Calculations on ZrMgO3 (No. 161) with r2SCAN meta-GGA yield a magnitude of the Zr quadrupole coupling constant of 23.4 MHz, a highest-frequency Zr NQR line of 7.02 MHz, a Vzz(O) of -1.65 ×10²¹ V/m², an oxygen electric field gradient (EFG) asymmetry parameter of 0.10, a magnitude of the O quadrupole coupling constant of 1.02 MHz and a highest-frequency O NQR line of 0.305 MHz. With r2SCAN+rVV10, we obtain for Ba2HgBr6 (P21/c) a Vzz(Ba) of 4.78 ×10²¹ V/m², a barium electric field gradient (EFG) asymmetry parameter of 0.27, a magnitude of the Ba quadrupole coupling constant of 27.3 MHz and a highest-frequency Ba NQR line of 13.8 MHz.